Compound & System & Method & Lowest Si–O(carboxyl) Wiberg bond index & Highest Si–O(carboxyl) Wiberg bond order & Lowest Si–OH WBI & Largest Si–O(hydroxo) Wiberg bond index \\
\hline
aqueous [Si(C2H3O2)2(OH)3]⁻ & trigonal bipyramidal, singlet, ligand bound by 2 carboxyl O; ligand, in any protonation state: acetate & ωB97M-V/SMD//B3LYP-D4 with no outer waters & 0.43 & 0.45 & 0.70 & 0.73 \\